Formula	Space group	Case	Theory	Remark	Result
4H-SiC	No. 186	(Cl_C–Oᵢ) defect complex, 4H polytype, charge -1, on the C site with 4 Si at 1.89 Å, atom: Cl with 4 Si at 2.08 to 2.55 Å and 1 O at 2.31 Å, part of the defect	HSE06 ΔSCF on r2SCAN geometries	such values missed their lab check, which had only other elements	Cl 2p core-level binding energy shift relative to substitutional Cl on the C site in charge state +3 -3.55 eV
2H-MoS₂	-	(Cl_S–P_S) defect complex, 2H polytype, at the measured lattice, charge 0, atom: Cl with 3 Mo at 2.46 Å, part of the defect	HSE06 ΔSCF on r2SCAN geometries	such values missed their lab check, which had only other elements	Cl 2p core-level binding energy shift relative to substitutional Cl on the S site in charge state +1 -0.43 eV
monoclinic ZrO₂	-	(Cl_O–La_Zr) defect complex, charge 0, on the O site with 3 Zr at 2.05 to 2.16 Å, atom: Cl with 3 Zr at 2.46 to 3.00 Å, 10 O at 2.60 to 3.13 Å and 1 La at 2.80 Å, part of the defect	HSE06 ΔSCF on r2SCAN geometries	such values missed their lab check, which had only other elements	Cl 2p core-level binding energy shift relative to substitutional Cl on the O site in charge state +1 -0.30 eV
zinc blende CdTe	-	(Cl_Te–P_Te) defect complex, charge 0, atom: Cl with 3 Cd at 2.77 to 2.81 Å, part of the defect	HSE06 ΔSCF on r2SCAN geometries	such values missed their lab check, which had only other elements	Cl 2p core-level binding energy shift relative to substitutional Cl on the Te site in charge state +1 -0.26 eV